First-principles data

Ni(CH3NC(CH3)NCH2)(Me-amd) adsorbed on Ni/Si-terminated NiSi(111), Me-amd: N,N'-dimethylacetamidinate by rev-vdW-DF2 -> intra-adsorbate C–C bond length 1.50 Å, longest Ni-N bond length in the adsorbate 2.23 Å